DFT results

Calculations on the gas-phase dissociative ionization e⁻ + InBr3(OMe2) → InBr3⁺ + Me2O + 2 e⁻ with B2GP-PLYP-D3(BJ)//ωB97X-D3(BJ) (remark: not checked against measurements) yield a thermochemical threshold energy at 0 K of 11.15 eV.
Calculations on the gas-phase reaction e + SnHBr3 → SnBr3 + H⁺ + 2e with CCSD(T)//ωB97X-D3(BJ) (remark: not checked against measurements) yield a thermochemical threshold energy at 0 K of 16.46 eV.
Calculations on dissociative electron attachment to gas-phase CoCl(NH2) forming NH2⁻ and CoCl with ωB97M-V//ωB97X-D3(BJ) (remark: not checked against measurements) yield a thermochemical threshold energy at 0 K of 2.61 eV.
With CCSD(T)//ωB97X-D3(BJ), we obtain for the gas-phase dissociative ionization e⁻ + F2 → F⁺ + F + 2 e⁻ (parent molecule: fluorine) a thermochemical threshold energy at 0 K of 18.85 eV.
With ωB97M-V//ωB97X-D3(BJ), we obtain for dissociative electron attachment to gas-phase PtBr2 yielding Br⁻ and PtBr (remark: not checked against measurements) a thermochemical threshold energy at 0 K of -0.48 eV.
With CCSD(T)//ωB97X-D3(BJ), we obtain for the polar dissociation of an isolated SiH3(OCH2CF3) molecule to SiH3⁺ and OCH2CF3⁻ by electron impact (remark: not checked against measurements) a thermochemical threshold energy at 0 K of 10.37 eV.
Calculations on the gas-phase dissociative electron attachment e⁻ + GaMeCl2 → GaMeCl⁻ + Cl with r2SCAN-D4//ωB97X-D3(BJ) (remark: not checked against measurements) yield a thermochemical threshold energy at 0 K of 2.59 eV.
Calculations on the gas-phase ion-pair formation e⁻ + SiMe(OSiH3) → Si(OSiH3)⁺ + CH3⁻ + e⁻ with ωB97M-V//ωB97X-D3(BJ) (remark: not checked against measurements) yield a thermochemical threshold energy at 0 K of 9.23 eV.
With CCSD(T)//ωB97X-D3(BJ), we obtain for the gas-phase ion-pair formation e⁻ + CFI2 → CFI⁺ + I⁻ + e⁻ (remark: not checked against measurements) a thermochemical threshold energy at 0 K of 7.72 eV.
With PBE0-D3(BJ)//ωB97X-D3(BJ), we obtain for the gas-phase ion-pair formation e⁻ + GaMe(NCO) → Ga(NCO)⁻ + CH3⁺ + e⁻ (remark: not checked against measurements) a thermochemical threshold energy at 0 K of 10.57 eV.
With B2GP-PLYP-D3(BJ)//ωB97X-D3(BJ), we obtain for the gas-phase dissociative electron attachment e⁻ + HfCpF3 → HfF3 + Cp⁻ (remark: not checked against measurements) a thermochemical threshold energy at 0 K of 2.65 eV.
Calculations on dissociative electron attachment to gas-phase SbF4 yielding F⁻ and SbF3 with B2GP-PLYP-D3(BJ)//ωB97X-D3(BJ) (remark: not checked against measurements) yield a thermochemical threshold energy at 0 K of -1.74 eV.
Calculations on dissociative electron attachment to gas-phase SnBr2I yielding SnBr2⁻ + I with ωB97M-V//ωB97X-D3(BJ) (remark: not checked against measurements) yield a thermochemical threshold energy at 0 K of -0.94 eV.
Calculations on the gas-phase dissociative ionization e⁻ + Si(OH)2(OEt) → Si(OH)(OEt) + OH⁺ + 2 e⁻ with PBE0-D3(BJ)//ωB97X-D3(BJ) (remark: not checked against measurements) yield a thermochemical threshold energy at 0 K of 16.38 eV.
With CCSD(T)//ωB97X-D3(BJ), we obtain for the polar dissociation of an isolated Rh(CO)(NO) molecule to Rh(CO)⁺ and NO⁻ by electron impact (remark: not checked against measurements; some of this molecule's thresholds have a large triples correction) a thermochemical threshold energy at 0 K of 10.37 eV.
With CCSD(T)//ωB97X-D3(BJ), we obtain for the gas-phase dissociative ionization e⁻ + HfFCl2 → HfCl2 + F⁺ + 2 e⁻ (remark: not checked against measurements; spin-contaminated) a thermochemical threshold energy at 0 K of 24.06 eV.
With r2SCAN-D4//ωB97X-D3(BJ), we obtain for the gas-phase electron-impact dissociative ionization Mn(allyl) + e⁻ → allyl⁺ + Mn + 2e⁻ (remark: not checked against measurements) a thermochemical threshold energy at 0 K of 9.85 eV.
With ωB97M-V//ωB97X-D3(BJ), we obtain for the gas-phase dissociative electron attachment e⁻ + SnH2(thf) → SnH(thf) + H⁻ (thf: tetrahydrofuran) (remark: not checked against measurements) a thermochemical threshold energy at 0 K of 2.01 eV.
With ωB97M-V//ωB97X-D3(BJ), we obtain for dissociative electron attachment to gas-phase ZrClI yielding Cl⁻ and ZrI (remark: not checked against measurements; a ground state's spin is unsure) a thermochemical threshold energy at 0 K of 1.75 eV.
Calculations on the gas-phase dissociative electron attachment e⁻ + IrCp(thf) → IrCp⁻ + THF (thf: tetrahydrofuran) with ωB97M-V//ωB97X-D3(BJ) (remark: not checked against measurements; a ground state's spin is unsure) yield a thermochemical threshold energy at 0 K of 0.13 eV.
With PBE0-D3(BJ)//ωB97X-D3(BJ), we obtain for the gas-phase dissociative electron attachment e⁻ + TaF2(NH2) → TaF2⁻ + NH2 (remark: not checked against measurements; a ground state's spin is unsure) a thermochemical threshold energy at 0 K of 3.11 eV.
Calculations on the gas-phase dissociative electron attachment e⁻ + Si2H5(NiPr2) → SiH3SiHN(CH(CH3)2)2⁻ + H (parent molecule: (diisopropylamino)disilane) with r2SCAN-D4//ωB97X-D3(BJ) (remark: not checked against measurements) yield a thermochemical threshold energy at 0 K of 2.09 eV.
With PBE0-D3(BJ)//ωB97X-D3(BJ), we obtain for the gas-phase dissociative electron attachment e⁻ + MoO2Cl(OtBu) → MoOCl(OtBu) + O⁻ (remark: not checked against measurements) a thermochemical threshold energy at 0 K of 4.79 eV.
Calculations on dissociative electron attachment to gas-phase CBrI2 yielding CI2⁻ + Br with r2SCAN-D4//ωB97X-D3(BJ) (remark: not checked against measurements) yield a thermochemical threshold energy at 0 K of 0.21 eV.
Calculations on the gas-phase dissociative electron attachment e⁻ + WOCl4(NHMe2) → WCl4(NHMe2)⁻ + O with r2SCAN-D4//ωB97X-D3(BJ) (remark: not checked against measurements) yield a thermochemical threshold energy at 0 K of 4.21 eV.
Calculations on the gas-phase dissociative ionization e⁻ + SiH3(iPr-amd) → SiH3⁺ + iPr-amd + 2 e⁻ (iPr-amd: N,N'-diisopropylacetamidinato) with ωB97M-V//ωB97X-D3(BJ) (remark: not checked against measurements) yield a thermochemical threshold energy at 0 K of 11.90 eV.
With PBE0-D3(BJ)//ωB97X-D3(BJ), we obtain for the gas-phase dissociative ionization e⁻ + Rh(C5Me5) → Rh + C5Me5⁺ + 2 e⁻ (remark: not checked against measurements; a ground state's spin is unsure; an atom's spin-orbit lowering may be too small) a thermochemical threshold energy at 0 K of 9.53 eV.
Calculations on the polar dissociation of an isolated RuF2(CO) molecule to RuF2⁻ and CO⁺ by electron impact with B2GP-PLYP-D3(BJ)//ωB97X-D3(BJ) (remark: not checked against measurements) yield a thermochemical threshold energy at 0 K of 13.08 eV.
With B2GP-PLYP-D3(BJ)//ωB97X-D3(BJ), we obtain for the gas-phase ion-pair formation e⁻ + Ni(CO)3(thf) → Ni(CO)3⁻ + THF⁺ + e⁻ (thf: tetrahydrofuran) (remark: not checked against measurements; spin-contaminated) a thermochemical threshold energy at 0 K of 9.22 eV.
Calculations on the gas-phase dissociative electron attachment e⁻ + Pd(allyl)H → Pd(allyl)⁻ (rearranged) + H with CCSD(T)//ωB97X-D3(BJ) (remark: not checked against measurements) yield a thermochemical threshold energy at 0 K of 1.79 eV.
Calculations on free-electron attachment to vapor-phase C2F5I releasing one fluorine atom and leaving CF2ICF2⁻ as a loosely bound adduct of its fragments (parent molecule: pentafluoroiodoethane) with r2SCAN-D4//ωB97X-D3(BJ) (remark: not checked against measurements) yield a thermochemical threshold energy at 0 K of 2.20 eV.
Calculations on the gas-phase dissociative electron attachment e⁻ + InMe2(O2CH) → InMe(O2CH) + CH3⁻ with ωB97M-V//ωB97X-D3(BJ) (remark: not checked against measurements) yield a thermochemical threshold energy at 0 K of 2.76 eV.